CdPb3Se2STe in #8 by vdW-DF3-opt1 -> energy of formation -0.41 eV/atom